First-principles data

O vacancy with added S near the amorphous Al₂O₃/amorphous InGaZnO₄ interface, 0.2 Å into the amorphous InGaZnO4 from interface 1
functional: hybrid DFT (HSE06)
remark: one site in one model; this method missed its lab check
a_iso (33S, atom with the most spin, q = +1): 163.0 MHz